First-principles data

With binary-encounter-Bethe (BEB) theory on Hartree-Fock orbitals with an ωB97M-V threshold, we obtain for gaseous AsH2(NEt2) (name: (diethylamino)arsine) (remark: this method missed its lab check) a peak total electron-impact ionization cross section of 17.5 Å².

With binary-encounter-Bethe (BEB) theory on G0W0 levels//ωB97X-D3(BJ), we obtain for gaseous Ru(EtCp)Me(CO)2 (name: dicarbonyl(ethylcyclopentadienyl)(methyl)ruthenium) (remark: not checked against measurements) a peak total electron-impact ionization cross section of 33.2 Å² and an electron energy at the peak of the ionization cross section of 76 eV.

Calculations on gaseous NClBr (name: bromochloronitrogen) with binary-encounter-Bethe (BEB) theory on G0W0 levels//ωB97X-D3(BJ) (remark: this method missed its lab check) yield a peak total electron-impact ionization cross section of 9.21 Å².

Calculations on gaseous Mg(NH2)(NEtMe) (name: amido(ethylmethylamido)magnesium) with binary-encounter-Bethe (BEB) theory on Hartree-Fock orbitals with an ωB97M-V threshold (remark: this method missed its lab check) yield a peak total electron-impact ionization cross section of 16.1 Å².

With binary-encounter-Bethe (BEB) theory on G0W0 levels//ωB97X-D3(BJ), we obtain for gaseous Ge(NH2)2 (name: diamidogermanium) (remark: this method missed its lab check) a peak total electron-impact ionization cross section of 9.56 Å².

With binary-encounter-Bethe (BEB) theory on G0W0 levels//ωB97X-D3(BJ), we obtain for gaseous SiH(OEt)3 (name: triethoxysilane) (remark: this method missed its lab check) a peak total electron-impact ionization cross section of 25.7 Å².

Calculations on gaseous BH2(OH2) (name: aquadihydridoboron) with binary-encounter-Bethe (BEB) theory on G0W0 levels//ωB97X-D3(BJ) (remark: this method missed its lab check) yield a peak total electron-impact ionization cross section of 6.02 Å².

Calculations on gaseous MeC≡CMe (name: 2-butyne) with binary-encounter-Bethe (BEB) theory on G0W0 levels//ωB97X-D3(BJ) (remark: this method missed its lab check) yield a peak total electron-impact ionization cross section of 10.4 Å².

Calculations on gaseous AsH2(OSiMe3) (name: (trimethylsiloxy)arsine) with binary-encounter-Bethe (BEB) theory on Hartree-Fock orbitals with an ωB97M-V threshold (remark: this method missed its lab check) yield a peak total electron-impact ionization cross section of 17.2 Å².

Calculations on gaseous SnMe(NMe2)3 (name: tris(dimethylamido)(methyl)tin) with binary-encounter-Bethe (BEB) theory on Hartree-Fock orbitals with an ωB97M-V threshold (remark: this method missed its lab check) yield a peak total electron-impact ionization cross section of 29.9 Å².

With binary-encounter-Bethe (BEB) theory on G0W0 levels//ωB97X-D3(BJ), we obtain for gaseous GaClBr2 (name: dibromochlorogallium) (remark: this method missed its lab check) a peak total electron-impact ionization cross section of 13.9 Å².

Calculations on gaseous Se(NEt2)(OH) (name: (diethylamido)(hydroxo)selenium) with binary-encounter-Bethe (BEB) theory on Hartree-Fock orbitals with an ωB97M-V threshold (remark: this method missed its lab check) yield a peak total electron-impact ionization cross section of 18.1 Å².

Calculations on gaseous Hf(NH2)3(NMe2) (name: triamido(dimethylamido)hafnium) with binary-encounter-Bethe (BEB) theory on G0W0 levels//ωB97X-D3(BJ) (remark: not checked against measurements) yield a peak total electron-impact ionization cross section of 22.8 Å² and an electron energy at the peak of the ionization cross section of 73 eV.

Calculations on gaseous 2-C5F8 (name: octafluoro-2-pentyne) with binary-encounter-Bethe (BEB) theory on G0W0 levels//ωB97X-D3(BJ) (remark: this method missed its lab check) yield a peak total electron-impact ionization cross section of 16.4 Å².

Calculations on gaseous Se(NEtMe)(OH) (name: (ethylmethylamido)(hydroxo)selenium) with binary-encounter-Bethe (BEB) theory on Hartree-Fock orbitals with an ωB97M-V threshold (remark: this method missed its lab check) yield a peak total electron-impact ionization cross section of 15.6 Å².

With binary-encounter-Bethe (BEB) theory on Hartree-Fock orbitals with an ωB97M-V threshold, we obtain for gaseous AlH2(OH2) (name: aquadihydridoaluminium) (remark: this method missed its lab check) a peak total electron-impact ionization cross section of 7.07 Å².

With binary-encounter-Bethe (BEB) theory on Hartree-Fock orbitals with an ωB97M-V threshold, we obtain for gaseous AlMe(AsH3) (name: (arsine)(methyl)aluminium) (remark: this method missed its lab check) a peak total electron-impact ionization cross section of 12.6 Å².

With binary-encounter-Bethe (BEB) theory on Hartree-Fock orbitals with an ωB97M-V threshold, we obtain for gaseous MnCp(CO)2(N2) (name: dicarbonyl(cyclopentadienyl)(dinitrogen)manganese) (remark: not checked against measurements) a peak total electron-impact ionization cross section of 21.3 Å² and an electron energy at the peak of the ionization cross section of 90 eV.

With binary-encounter-Bethe (BEB) theory on Hartree-Fock orbitals with an ωB97M-V threshold, we obtain for gaseous SiF3(NCO) (name: trifluoro(isocyanato)silane) (remark: this method missed its lab check) a peak total electron-impact ionization cross section of 8.34 Å².

Calculations on gaseous PH2(NH2) (name: aminophosphine) with binary-encounter-Bethe (BEB) theory on Hartree-Fock orbitals with an ωB97M-V threshold (remark: this method missed its lab check) yield a peak total electron-impact ionization cross section of 6.83 Å².

Calculations on gaseous BiS (name: bismuth monosulfide) with binary-encounter-Bethe (BEB) theory on Hartree-Fock orbitals with an ωB97M-V threshold (remark: this method missed its lab check) yield a peak total electron-impact ionization cross section of 8.97 Å².

Calculations on gaseous TiCl2Br2 (name: dibromodichlorotitanium) with binary-encounter-Bethe (BEB) theory on G0W0 levels//ωB97X-D3(BJ) (remark: not checked against measurements) yield a peak total electron-impact ionization cross section of 18.2 Å² and an electron energy at the peak of the ionization cross section of 66 eV.

Calculations on gaseous GaO (name: gallium monoxide) with binary-encounter-Bethe (BEB) theory on Hartree-Fock orbitals with an ωB97M-V threshold (remark: this method missed its lab check) yield a peak total electron-impact ionization cross section of 4.73 Å².

Calculations on gaseous SeMe(SH) (name: methyl(sulfanyl)selenium) with binary-encounter-Bethe (BEB) theory on G0W0 levels//ωB97X-D3(BJ) (remark: this method missed its lab check) yield a peak total electron-impact ionization cross section of 12.2 Å².